r2SCAN on HSE06 geometries gives fluorine incorporated on the carbon sublattice paired with boron incorporated on the carbon sublattice in 4H-SiC (4H polytype, charge +1, spin 1/2, on the quasi-cubic site of C and the quasi-cubic site of C, about C1 symmetry, nucleus: Si with 3 C at 1.89 to 1.90 Å and 1 B at 1.96 Å, 6.32 Å from the atom with the most spin) (remark: this charge is never the stable one) an integrated spin magnetization in the atom's Voronoi volume of 0.012 electrons. PBEsol on HSE06 geometries predicts that magnesium incorporated on the silicon sublattice in β-Si3N4 (charge -1, spin 1/2, about Cs symmetry, nucleus: Si with 4 N at 1.72 to 1.74 Å, 1.74 Å from the atom with the most spin, mean of 2 alike) has an integrated spin magnetization in the atom's Voronoi volume of 0.005 electrons. r2SCAN on HSE06 geometries predicts that the carbon–vacancy pair in Si (charge -1, spin 1/2, about Cs symmetry, nucleus: Si with 4 Si at 2.34 to 2.38 Å, 5.91 Å from the atom with the most spin, mean of 2 alike) has an integrated spin magnetization in the atom's Voronoi volume of 0.026 electrons. DD-PBE0 on HSE06 geometries predicts that Ag on Si's site in α-quartz SiO2 [P3221] (charge 0, spin 1/2, about C2 symmetry, nucleus: Si with 4 O at 1.60 to 1.62 Å, 3.6 Å from the atom with the most spin, mean of 2 alike) (remark: HSE06, which gave the structure, may spread the hole too far) has an integrated spin magnetization in the atom's Voronoi volume of 0.001 electrons. DD-PBE0 on HSE06 geometries gives an yttrium monovacancy in C-type Y2O3 (charge -2, spin 1/2, on the Y site with 6 O at a mean 2.28 Å, about C1 symmetry, nucleus: Y with 6 O at 2.24 to 2.30 Å, 4.37 Å from the atom with the most spin) (remark: this charge is never the stable one) an integrated spin magnetization in the atom's Voronoi volume of 0.001 electrons. DD-PBE0 on HSE06 geometries gives phosphorus incorporated on the silicon sublattice in Si2N2O [Cmc2_1] (charge -2, spin 1/2, about C1 symmetry, nucleus: Si with 1 O at 1.63 Å and 3 N at 1.72 to 1.76 Å, 3.13 Å from the atom with the most spin) (remark: this charge is never the stable one) an integrated spin magnetization in the atom's Voronoi volume of 0.006 electrons. DD-PBE0 on HSE06 geometries gives ruthenium in an interstitial position in m-HfO2 (charge -1, spin 1/2, about C1 symmetry, nucleus: Ru with 4 O at 2.04 to 2.28 Å and 5 Hf at 2.59 to 2.76 Å, part of the defect and with the most spin) (remark: this charge is never the stable one) an integrated spin magnetization in the atom's Voronoi volume of 0.840 electrons. r2SCAN on HSE06 geometries gives gallium incorporated on the tin sublattice in cassiterite (SnO2) (charge 0, spin 1/2, about C2v symmetry, nucleus: Sn with 6 O at 2.05 to 2.09 Å, 4.75 Å from the atom with the most spin) an integrated spin magnetization in the atom's Voronoi volume of -0.001 electrons. DD-PBE0 on HSE06 geometries gives a silicon monovacancy in zincblende Si0.5Ge0.5 (an ordered alloy, charge -1, spin 3/2, about Td symmetry, nucleus: Ge with 4 Si at 2.40 to 2.41 Å, 4.07 Å from the atom with the most spin, mean of 12 alike) an integrated spin magnetization in the atom's Voronoi volume of 0.033 electrons. HSE06 predicts that titanium incorporated on the zirconium sublattice in m-ZrO2 (charge -2, spin 1, about C1 symmetry, nucleus: Zr with 7 O at 1.98 to 2.32 Å, 3.93 Å from the atom with the most spin) has an integrated spin magnetization in the atom's Voronoi volume of 0.018 electrons, a s-projected spin magnetization within the atom's PAW sphere of 0.002 electrons and a d contribution to the site's PAW-sphere spin magnetisation of 0.014 electrons.